1. aqueous cleavage of the Si-Si bond of SiH-Si at a corner of a ten-atom cage cut from silicon and capped with H, as on a (111) face (a cluster model of silicon) by water (helped by NH3), adduct-free direct pathway, 1 M etchant, 3 added explicit waters: r2SCAN-D4/SMD//B3LYP-D4 (remark: this method missed its lab check; the change with temperature is unreliable) log10 of the pseudo-first-order Eyring rate constant per bond in s⁻¹ at 80 °C and 1 mol/L etchant 0.4
2. HF etching of the Sn-O bond of the Sn(OH)3-OZn(OH)(H2O)2 cluster (model of an In, Ga, Zn or Sn oxide, e.g. IGZO or ITO) in water, 1 M etchant, 3 more waters treated explicitly, bond from the metal to the incoming group forms first: PBE0-D3(BJ)/SMD//B3LYP-D4 (remark: this method missed its lab check; the change with temperature is unreliable; the metal has fewer neighbors than in many solids, so may react far more easily than its film; the metal may hold too few waters; ωB97M-V's barriers on metals are below measured ones; forms with a further bridge, which can be much lower, were left out) log10 of the pseudo-first-order Eyring rate constant per bond in s⁻¹ at 80 °C and 1 mol/L etchant 4.2
3. H3O⁺-assisted cleavage of the In–N bond by HF in water for the In(OH)2(H2O)-NHIn(OH)2(H2O) cluster model of InN, 3 more waters included explicitly, 1 mol dm⁻³ etchant with its components already associated, metal first takes up the new ligand: r2SCAN-D4/SMD//B3LYP-D4 (remark: this method missed its lab check; the change with temperature is unreliable; the metal has fewer neighbors than in many solids, so may react far more easily than its film; the metal may hold too few waters; ωB97M-V's barriers on metals are below measured ones; forms with a further bridge, which can be much lower, were left out) log10(k_Eyring/s⁻¹) per bond at 80 °C with 1 mol/L pre-associated etchant 1.7
4. reaction Si(OH)3-SiH2PH2 + HF2⁻ in water that cleaves the Si-Si bond (cluster model of P-doped silicon), plus 3 explicit H2O, etchant conc. 1 M, proceeding associatively: DLPNO-CCSD(T)/CBS//B3LYP-D4 plus ωB97M-V/SMD solvation (remark: this method missed its lab check; the change with temperature is unreliable) log10 of the pseudo-first-order Eyring rate constant per bond in s⁻¹ at 80 °C and 1 mol/L etchant 2.3
5. aqueous Ge-H bond oxidation of GeH3-H by H2O2 (with HF), +3 explicit H2O, [preassociated etchant] = 1 M, one-step oxidation: PBE0-D3(BJ)/SMD//B3LYP-D4 (remark: this method missed its lab check; the change with temperature is unreliable; B3LYP-D4 and ωB97M-V disagree, so the saddle may be misplaced; ωB97M-V's barriers for Ge and SiGe are far above those from measured etch rates) log10(k_Eyring/s⁻¹) per bond at 80 °C with 1 mol/L pre-associated etchant -6.3
6. aqueous Ti–O hydrolysis (cluster: Ti(OH)3-OTi(OH)3, model for: TiO2, reagent: H2O, assisting species: NH3), hydrolytic pathway, 1 M etchant, 3 added explicit waters: r2SCAN-D4/SMD//B3LYP-D4 (remark: this method missed its lab check; the change with temperature is unreliable; B3LYP-D4 and ωB97M-V disagree, so the saddle may be misplaced; the metal has fewer neighbors than in many solids, so may react far more easily than its film; the metal may hold too few waters; ωB97M-V's barriers on metals are below measured ones; forms with a further bridge, which can be much lower, were left out) log10 of the pseudo-first-order Eyring rate constant per bond in s⁻¹ at 80 °C and 1 mol/L etchant 7.8
7. aqueous cleavage of the Si-Si bond of SiH2-SiH2 in the ring SiH2(SiH2)5 (a cluster model of amorphous silicon) by HF, plus 3 explicit H2O, etchant conc. 1 M, proceeding associatively: r2SCAN-D4/SMD//B3LYP-D4 (remark: this method missed its lab check; the change with temperature is unreliable) log10 of the pseudo-first-order Eyring rate constant per bond in s⁻¹ at 80 °C and 1 mol/L etchant -3.3
8. the aqueous cleavage of the Si-O bond of Si(OH)3-OC2H5 (a cluster model of deposited SiO2) by HF with H3O⁺, 3 further explicit waters, etchant at 1 mol/L, its parts already together, associative path: ωB97M-V/C-PCM//B3LYP-D4 (remark: this method missed its lab check; the change with temperature is unreliable) log10(k_Eyring/s⁻¹) per bond at 80 °C with 1 mol/L pre-associated etchant 1.5
9. the aqueous cleavage of the Si-Cl bond of Si(SiH3)3-Cl (a cluster model of silicon after a halogen's etch) by HF2⁻, 4 further explicit waters, etchant at 1 mol/L, associative path: ωB97M-V/C-PCM//B3LYP-D4 (remark: this method missed its lab check; the change with temperature is unreliable; rough, as its top isn't a saddle) log10 of the pseudo-first-order Eyring rate constant per bond in s⁻¹ at 80 °C and 1 mol/L etchant 8.5
10. F⁻-induced Mo–N scission under aqueous conditions in the MoO2(OH)-NHMoO2OH cluster model of an oxidized molybdenum nitride surface, 1 M etchant, 3 more waters treated explicitly, bond from the metal to the incoming group forms first: ωB97M-V/C-PCM//B3LYP-D4 (remark: this method missed its lab check; the change with temperature is unreliable; the metal has fewer neighbors than in many solids, so may react far more easily than its film; the metal may hold too few waters; ωB97M-V's barriers on metals are below measured ones; forms with a further bridge, which can be much lower, were left out) log10 of the pseudo-first-order Eyring rate constant per bond in s⁻¹ at 80 °C and 1 mol/L etchant 7.6
11. wet-etch step in which aqueous OH⁻ breaks the Al-N bond of the AlN cluster model AlF2(H2O)-NHAl(OH)2(H2O), hydrolytic pathway, 1 M etchant, 3 added explicit waters: LC-ωPBE-D3(BJ)/SMD//B3LYP-D4 (remark: this method missed its lab check; the change with temperature is unreliable; the metal has fewer neighbors than in many solids, so may react far more easily than its film; the metal may hold too few waters; ωB97M-V's barriers on metals are below measured ones; forms with a further bridge, which can be much lower, were left out) log10 of the pseudo-first-order Eyring rate constant per bond in s⁻¹ at 80 °C and 1 mol/L etchant 6.8
12. Si–O scission in SiF3–OAl(OH)3⁻ by HF2⁻ in aqueous solution (cluster model for Al-bearing silicate), plus 3 explicit H2O, etchant conc. 1 M, proceeding associatively: PBE0-D3(BJ)/SMD//B3LYP-D4 (remark: this method missed its lab check; the change with temperature is unreliable; continuum solvation is poor at so high a charge; another path, with a much lower barrier, may be taken instead; the metal has fewer neighbors than in many solids, so may react far more easily than its film; the metal may hold too few waters; forms with a further bridge, which can be much lower, were left out) log10 of the pseudo-first-order Eyring rate constant per bond in s⁻¹ at 80 °C and 1 mol/L etchant 5.5
13. the aqueous cleavage of the Ge-Ge bond of GeH-Ge at a corner of a ten-atom cage cut from germanium and capped with H, as on a (111) face (a cluster model of germanium) by HF, 3 further explicit waters, etchant at 1 mol/L, dissociative path: LC-ωPBE-D3(BJ)/SMD//B3LYP-D4 (remark: this method missed its lab check; the change with temperature is unreliable; ωB97M-V's barriers for Ge and SiGe are far above those from measured etch rates) log10 of the pseudo-first-order Eyring rate constant per bond in s⁻¹ at 80 °C and 1 mol/L etchant -14.8
14. wet-chemical oxidation of the Ge-Ge bond in the germanium model cluster GeH(GeH3)2-GeH3 by aqueous H2O2 containing HCl, +3 explicit H2O, [preassociated etchant] = 1 M, one-step oxidation: ωB97M-V/C-PCM//B3LYP-D4 (remark: this method missed its lab check; the change with temperature is unreliable; probably too high, as this functional overestimates saddles with a long O-O bond; ωB97M-V's barriers for Ge and SiGe are far above those from measured etch rates) log10(k_Eyring/s⁻¹) per bond at 80 °C with 1 mol/L pre-associated etchant -11.8
15. aqueous oxidation of the Si-Si bond of SiH3-SiH3 (a cluster model of silicon) by H2O2 with HCl, 3 additional explicit water molecules, 1 M preassociated etchant, stepwise oxidation: DLPNO-CCSD(T)/CBS//B3LYP-D4 plus ωB97M-V/SMD solvation (remark: this method missed its lab check; the change with temperature is unreliable; the vibrations don't confirm a saddle) log10(k_Eyring/s⁻¹) per bond at 80 °C with 1 mol/L pre-associated etchant -9.6
16. cleavage of the Si–O bond of Si(CH3)2(OH)–OSi(OH)3, a molecular model of a low-κ organosilicate dielectric, by HF together with HCl in water, explicit solvation by 3 extra waters, 1 molar etchant in preassociated form, associative channel: LC-ωPBE-D3(BJ)/SMD//B3LYP-D4 (remark: this method missed its lab check; the change with temperature is unreliable) log10(k_Eyring/s⁻¹) per bond at 80 °C with 1 mol/L pre-associated etchant 2.7
17. oxidative attack of H2SO5 on the Si–Si bond of SiH2(OH)–SiH3 (a cluster representing silicon) in water, 3 additional explicit water molecules, 1 M preassociated etchant, stepwise oxidation: ωB97M-V/C-PCM//B3LYP-D4 (remark: this method missed its lab check; the change with temperature is unreliable) log10(k_Eyring/s⁻¹) per bond at 80 °C with 1 mol/L pre-associated etchant -2.9, log10(k_Eyring/s⁻¹) per bond at 130 °C with 1 mol/L pre-associated etchant -2.0
18. cleavage of the Y–O bond by H3PO4 in water for the YCl2(H2O)-OY(OH)2(H2O) cluster model of Y2O3, 1 M etchant, 3 more waters treated explicitly, bond from the metal to the incoming group forms first: ωB97M-V/SMD//B3LYP-D4 (remark: this method missed its lab check; the change with temperature is unreliable; the metal has fewer neighbors than in many solids, so may react far more easily than its film; the metal may hold too few waters; ωB97M-V's barriers on metals are below measured ones; forms with a further bridge, which can be much lower, were left out) log10 of the pseudo-first-order Eyring rate constant per bond in s⁻¹ at 80 °C and 1 mol/L etchant 5.3, log10 of the pseudo-first-order Eyring rate constant per bond in s⁻¹ at 160 °C and 1 mol/L etchant 6.5
19. the aqueous oxidation of the Si-H bond of Si(GeH3)3-H (a cluster model of SiGe) by H2O2 with HF, 3 further explicit waters, etchant at 1 mol/L, its parts already together, one-step oxidation: LC-ωPBE-D3(BJ)/SMD//B3LYP-D4 (remark: this method missed its lab check; the change with temperature is unreliable) log10(k_Eyring/s⁻¹) per bond at 80 °C with 1 mol/L pre-associated etchant -12.9
20. the aqueous cleavage of the In-P bond of In(OH)2(H2O)-PH2 (a cluster model of InP) by acetic acid, 3 further explicit waters, etchant at 1 mol/L, a path on which the metal first binds the new group: LC-ωPBE-D3(BJ)/SMD//B3LYP-D4 (remark: this method missed its lab check; the change with temperature is unreliable; the metal has fewer neighbors than in many solids, so may react far more easily than its film; the metal may hold too few waters; ωB97M-V's barriers on metals are below measured ones) log10 of the pseudo-first-order Eyring rate constant per bond in s⁻¹ at 80 °C and 1 mol/L etchant 0.0
21. H3PO4 etching of the Sn-O bond of the Sn(OH)3-OZn(OH)(H2O)2 cluster (model of an In, Ga, Zn or Sn oxide, e.g. IGZO or ITO) in water, 1 M etchant, 3 more waters treated explicitly, bond from the metal to the incoming group forms first: PBE0-D3(BJ)/SMD//B3LYP-D4 (remark: this method missed its lab check; the change with temperature is unreliable; the metal has fewer neighbors than in many solids, so may react far more easily than its film; the metal may hold too few waters; ωB97M-V's barriers on metals are below measured ones; forms with a further bridge, which can be much lower, were left out) log10 of the pseudo-first-order Eyring rate constant per bond in s⁻¹ at 80 °C and 1 mol/L etchant 6.1, log10 of the pseudo-first-order Eyring rate constant per bond in s⁻¹ at 160 °C and 1 mol/L etchant 7.5
22. Si-N bond breaking in silicon nitride (modeled by the cluster Si(NH2)(OH)2-NH2) by an aqueous F⁻/NH4⁺ etchant, explicit solvation by 3 extra waters, 1 molar etchant in preassociated form, associative channel: LC-ωPBE-D3(BJ)/SMD//B3LYP-D4 (remark: this method missed its lab check; the change with temperature is unreliable; ωB97M-V's Si-N barriers are far below those from measured etch rates) log10(k_Eyring/s⁻¹) per bond at 80 °C with 1 mol/L pre-associated etchant 4.7
23. oxidation of the Si–H bond in the silicon cluster model Si(SiH3)2(OH)–H by ClO⁻ in aqueous solution, 3 additional explicit water molecules, 1 M etchant, stepwise oxidation: PBE0-D3(BJ)/SMD//B3LYP-D4 (remark: this method missed its lab check; the change with temperature is unreliable; only the oxidant's O transfer was searched, and its Cl transfer may be much faster) log10 of the pseudo-first-order Eyring rate constant per bond in s⁻¹ at 80 °C and 1 mol/L etchant 3.1
24. aqueous germanium–hydrogen bond oxidation in the GeH(SiH3)2–H cluster model of SiGe with HO2⁻ as the oxidizing agent, one-step oxidation, [etchant] = 1 M, 3 extra explicit H2O: PBE0-D3(BJ)/SMD//B3LYP-D4 (remark: this method missed its lab check; the change with temperature is unreliable; ωB97M-V's barriers for Ge and SiGe are far above those from measured etch rates) log10 of the pseudo-first-order Eyring rate constant per bond in s⁻¹ at 80 °C and 1 mol/L etchant -4.5